Formula & Symmetry & Case & Functional & Remark & Result \\
\hline
(1 1 0) MoV$_{2}$Nb surface & P4/mmm, tetragonal & 6.5 Å film & HSE & doubtful: it includes the strain energy of another functional's geometry & surface energy σ 2.73 J m⁻² \\
BiCuSrS$_{3}$ & Cmcm, orthorhombic & neutral Bi vacancy defect ($\mathrm{Vac_{Bi}}$), 36-atom cell, from the pure elements & MACE-MPA-0 (machine-learned potential) & - & formation energy 1.99 eV \\
AuZn5 & P21/m & (010) surface, 12.0 Å film & GGA-PBEsol & - & surface energy σ 1.07 J m⁻² \\
Sn$_{2}$FeNb$_{6}$ & P31m, trigonal & Cd on the Sn site ($\mathrm{Cd_{Sn}}$), 1 in 6 & r²SCAN & - & density of states N(E) averaged over approximately E$_{F}$ ± 0.4 eV 0.766 states/eV per atom \\
IrGa2 & P-62m & In substituting for Ga (12-fold site), 1 in 18 & r²SCAN & - & energy of substitution 0.90 eV \\
Co$_{2}$RhHf$_{3}$ & P4/mmm, tetragonal & - & HSE & - & net magnetic moment μ 0.46 μ_B/atom \\
TiZnSiO$_{5}$ & Cc, monoclinic & Al on the Si site ($\mathrm{Al_{Si}}$), 1 in 4 & LDA & - & total spin magnetic moment of the cell 1 Bohr magnetons; largest local spin magnetic moment μ$_{spin}$ 0.517 Bohr magnetons \\
bismuth niobate (BiNbO$_{4}$) & C2/c, monoclinic & Mo on the Nb site ($\mathrm{Mo_{Nb}}$), 1 in 4 & rMS-RPBEl & doubtful: it includes the strain energy of another functional's geometry & energy of substitution 3.14 eV \\
NiHf$_{4}$Ge$_{4}$ & C2/m, monoclinic & - & r²SCAN & - & density of states N(E) averaged over approximately E$_{F}$ ± 0.4 eV 0.420 states/eV per atom \\
(0 1 0) Sn$_{6}$AsTe$_{3}$S$_{2}$ surface & C2/m, monoclinic & 19.1 Å film & GGA-PBEsol & - & calculated E$_{gap}$ 0.00 eV \\
mercury selenide (HgSe) & Pmmn, orthorhombic & (1 0 0) facet, 10.8 Å film & GGA-PBEsol & - & avg. NN distance r$_{NN}$ 2.614 Å; vertical distance between the film's topmost and bottommost nuclei 9.081 Å; shortest interatomic distance 2.554 Å \\
GaNi$_{2}$AgF$_{8}$ & Cmmm, orthorhombic & - & WC & doubtful & direction-averaged hole mass m$_{h}$ (harmonic mean) 2.857 mₑ \\
Ni$_{2}$Co$_{2}$GeSi$_{3}$ & Pm, monoclinic & neutral Si vacancy defect ($\mathrm{Vac_{Si}}$) (next to 4 Co, 2 Ni and 2 Si), 32-atom cell, from the pure elements & PET-OMat-S (machine-learned potential) & - & formation energy 2.83 eV \\
CrW$_{3}$B$_{4}$ & Imm2, orthorhombic & - & HSE & doubtful: it includes the strain energy of another functional's geometry & formation energy per atom -0.29 eV per atom \\
CdSbO$_{2}$F & P2$_{1}$/m, monoclinic & - & SevenNet-0+D3(BJ) (machine-learned potential) & without LO-TO splitting & highest optical phonon frequency at Γ 618 cm-1 \\
TiIrCo6 & P4/mmm & - & r²SCAN & doubtful & unit-cell edge length a 3.582 Å; length of lattice vector c 7.412 Å \\